hybrid DFT (HSE06) run on Cl-for-Se substitution in a freestanding monolayer of GaSe (remark: such sites, shapes and spins missed their lab check) finished: M_tot (spin only, q = +1) = 0.0 μ_B, shortest Cl–Ga bond length, charge state +1 = 2.55 angstrom, Bader charge of the Cl atom in charge state +1 = -0.65 e, M_tot (spin only, q = 0) = 1 μ_B, shortest Cl–Ga bond length, charge state 0 = 2.40 angstrom, Bader charge of the Cl atom in charge state 0 = -0.64 e
rev-vdW-DF2 on r²SCAN+rVV10 geometries run on isolated C atom on suspended monolayer h-BN with one B monovacancy, at the transition state for passing through finished: total magnetization = 1 μ_B
hybrid DFT (HSE06) run on an O vacancy near the interface of Al2O3 on Si(001), 3.8 Å into the amorphous Al2O3 from interface 2, the lower (001) face of Si against Al2O3, at a site bonded to 3 Al (remark: one site in one model) finished: total spin magnetization in charge state 0 = 0.00 μ_B, minimum aluminum–aluminum separation across the vacancy in the 0 charge state = 2.66 angstrom
hybrid DFT (HSE06) run on Si dangling bond (backed by three O) with added CH3 near the interface of SiO2 on Si(001), 3.1 Å into the amorphous SiO2 from interface 1 (remark: one site in one model) finished: total spin magnetization in charge state 0 = 0.00 μ_B
hybrid DFT (HSE06) run on Ni interstitial inside the layer of free-standing monolayer 2H-MoTe₂ (remark: such sites, shapes and spins missed their lab check) finished: M_tot (spin only, q = -1) = 1 μ_B, shortest Ni–Mo bond length, charge state -1 = 2.39 angstrom, Bader charge of the Ni atom in charge state -1 = -0.26 e
hybrid DFT (HSE06) run on O vacancy with added F near the interface of Al2O3 on GaN(0001), 0.8 Å into the amorphous Al2O3 from interface 1, the Ga face, (0001), of GaN against Al2O3 (remark: one site in one model) finished: total spin magnetization in charge state +1 = 0.00 μ_B, minimum bond length at the F atom (F–Ga bond), charge state +1 = 2.002 angstrom, IAO charge on the fluorine atom (q = +1) = -0.46 e
hybrid DFT (HSE06) run on regular Si atom (as a self-trapping site) near the interface of monoclinic HfO2(001) on amorphous SiO2, 0.6 Å into the amorphous SiO2 from interface 1, at a site bonded to 4 O (remark: one site in one model) finished: total spin magnetization in charge state 0 = 0.00 μ_B
hybrid DFT (HSE06) run on Si₂Ge≡Ge• centre near the SiO₂/relaxed Si₀.₅Ge₀.₅(001) interface, 0.9 Å into the Si0.5Ge0.5 from interface 1 (remark: one site in one model) finished: total spin magnetization in charge state -1 = 0.00 μ_B, minimum bond length at the Ge atom (Ge–Si bond), charge state -1 = 2.451 angstrom, IAO charge on the germanium atom (q = -1) = -0.31 e
r²SCAN+rVV10 run on Rh/1T-SnS₂ monolayer with one upper-face S monovacancy (one Rh atom, no substrate), where it lands from below (remark: the spin state depends on the k-mesh) finished: total magnetisation = 1 μ_B
hybrid DFT (HSE06) run on Ti adatom at the Se surface of suspended single-layer Janus 2H-MoSSe (remark: the same atoms are lower as another defect; such sites, shapes and spins missed their lab check) finished: M_tot (spin only, q = +2) = 2 μ_B, shortest Ti–Se bond length, charge state +2 = 2.53 angstrom, height of the Ti atom above the outermost atomic plane (q = +2) = 1.63 angstrom, Bader charge of the Ti atom in charge state +2 = 1.36 e, M_tot (spin only, q = +1) = 3 μ_B, shortest Ti–Se bond length, charge state +1 = 2.62 angstrom
hybrid DFT (HSE06) run on P-for-S substitution in a freestanding monolayer of GaS (remark: such sites, shapes and spins missed their lab check) finished: M_tot (spin only, q = -1) = 0.0 μ_B, shortest P–Ga bond length, charge state -1 = 2.32 angstrom, Bader charge of the P atom in charge state -1 = -0.82 e
hybrid DFT (HSE06) run on extra O atom at an interstitial site near the amorphous HfO₂/amorphous InGaZn₄O₇ interface, 1.2 Å into the amorphous HfO2 from interface 1, bonded to 2 O at charge +2, bonded to 2 Hf + 1 Zn at charge -2 (remark: one site in one model) finished: total spin magnetization in charge state +1 = 1 μ_B, shortest bond distance from the O atom, to a neighboring O, charge state +1 = 1.432 angstrom, IAO charge on the oxygen atom (q = +1) = -0.49 e, peak single-atom spin from Hirshfeld population analysis, on O, in the +1 charge state = 0.61 μ_B
hybrid DFT (HSE06) run on an N vacancy near the interface of Si3N4 on the polar faces of GaN, 3.3 Å into the GaN from interface 2, the N face, (000-1), of GaN against Si3N4, at a site bonded to 4 Ga (remark: one site in one model) finished: total spin magnetization in charge state -1 = 0.00 μ_B, minimum gallium–gallium separation across the vacancy in the -1 charge state = 2.76 angstrom
hybrid DFT (HSE06) run on freestanding monolayer h-BN with Cd substituted at the B site (remark: such sites, shapes and spins missed their lab check) finished: M_tot (spin only, q = -1) = 0.0 μ_B, shortest Cd–N bond length, charge state -1 = 2.07 angstrom, Bader charge of the Cd atom in charge state -1 = 1.09 e, M_tot (spin only, q = -2) = 1 μ_B, shortest Cd–N bond length, charge state -2 = 2.19 angstrom, Bader charge of the Cd atom in charge state -2 = 0.42 e
hybrid DFT (HSE06) run on Nb-for-Mo substitution in a freestanding monolayer of MoSi₂N₄ (remark: such sites, shapes and spins missed their lab check) finished: M_tot (spin only, q = -1) = 0.0 μ_B, shortest Nb–N bond length, charge state -1 = 2.10 angstrom, Bader charge of the Nb atom in charge state -1 = 2.09 e
hybrid DFT (HSE06) run on Si dangling bond (backed by one Ge, one O and one Si) with Al in place of the Si near the interface of HfO2/SiO2 on Si0.75Ge0.25(001) strained to Si, 0.6 Å into the Si0.75Ge0.25 from interface 1, the upper (001) face of Si0.75Ge0.25 against SiO2 (remark: one site in one model) finished: total spin magnetization in charge state 0 = 0.00 μ_B, minimum bond length at the Al atom (Al–O bond), charge state 0 = 1.702 angstrom, IAO charge on the aluminum atom (q = 0) = 0.73 e
hybrid DFT (HSE06) run on As dangling bond (backed by two Ga and one As) near the interface of Al2O3 on As-terminated GaAs(001), 1.2 Å into the GaAs from interface 2, the lower As-terminated (001) face of GaAs against Al2O3 (remark: one site in one model) finished: total spin magnetization in charge state -1 = 0.00 μ_B, minimum bond length at the As atom (As–Ga bond), charge state -1 = 2.481 angstrom, IAO charge on the arsenic atom (q = -1) = -0.10 e
hybrid DFT (HSE06) run on Si dangling bond (backed by two O and one Si) with added F near the interface of SiO2 on Si0.75Ge0.25(110) strained to Si, 1.4 Å into the amorphous SiO2 from interface 1 (remark: one site in one model) finished: total spin magnetization in charge state 0 = 0.00 μ_B, minimum bond length at the F atom (F–Si bond), charge state 0 = 1.589 angstrom, IAO charge on the fluorine atom (q = 0) = -0.54 e
hybrid DFT (HSE06) run on a Ge dangling bond (backed by three Ge) with N in place of the Ge near the interface of Al2O3 on Ge(001), 0.5 Å into the Ge from interface 2, the lower (001) face of Ge against Al2O3 (remark: one site in one model) finished: total spin magnetization in charge state 0 = 0.00 μ_B, minimum bond length at the N atom (N–Ge bond), charge state 0 = 1.917 angstrom, IAO charge on the nitrogen atom (q = 0) = -0.83 e
HSE06+D3(BJ) run on an O dangling bond (backed by two Hf) with added H near the interface of amorphous HfO2 on monolayer WSe2, 1.2 Å into the amorphous HfO2 from interface 2 (remark: one site in one model) finished: total spin magnetization in charge state 0 = 0.00 μ_B
hybrid DFT (HSE06) run on Ta_Pt in free-standing monolayer 1T-PtSe₂ (remark: such sites, shapes and spins missed their lab check) finished: M_tot (spin only, q = +1) = 0.0 μ_B, shortest Ta–Se bond length, charge state +1 = 2.49 angstrom, Bader charge of the Ta atom in charge state +1 = 1.97 e, M_tot (spin only, q = 0) = 1 μ_B, shortest Ta–Se bond length, charge state 0 = 2.49 angstrom, Bader charge of the Ta atom in charge state 0 = 1.83 e
hybrid DFT (HSE06) run on oxygen vacancy near the Si₄O₅N₂/Si(001) interface, 2.8 Å into the amorphous Si4O5N2 from interface 1, at a site bonded to 2 Si (remark: one site in one model) finished: total spin magnetization in charge state +1 = 1 μ_B, minimum silicon–silicon separation across the vacancy in the +1 charge state = 3.94 angstrom, peak single-atom spin from Hirshfeld population analysis, on Si, in the +1 charge state = 0.65 μ_B
hybrid DFT (HSE06) run on Mo on W's site in free-standing monolayer 2H-WSe2 (remark: such sites, shapes and spins missed their lab check) finished: M_tot (spin only, q = 0) = 0.0 μ_B, shortest Mo–Se bond length, charge state 0 = 2.52 angstrom, Bader charge of the Mo atom in charge state 0 = 1.02 e, M_tot (spin only, q = -1) = 1 μ_B, shortest Mo–Se bond length, charge state -1 = 2.49 angstrom, Bader charge of the Mo atom in charge state -1 = 1.03 e
hybrid DFT (HSE06) run on O-vacancy complex with 2 N in place of 2 neighboring O, near the interface between amorphous Al₂O₃ and the amorphous InGa₃Zn₂O₈ beneath it, 0.3 Å into the amorphous InGa3Zn2O8 from interface 1 (remark: one site in one model) finished: total spin magnetization in charge state +3 = 1 μ_B, peak single-atom spin from Hirshfeld population analysis, on N, in the +3 charge state = 0.41 μ_B